With LDA, we obtain for trigonal RbLiHgF6 (space group P312, #149) (remark: without LO-TO splitting) a highest phonon wavenumber at q = 0 (without LO–TO splitting) of 459 cm^-1.

Calculations on orthorhombic BaS2 (space group Immm, #71) with MS2 yield a calculated smallest valence-to-conduction band gap at the same k-point of 1.963 eV.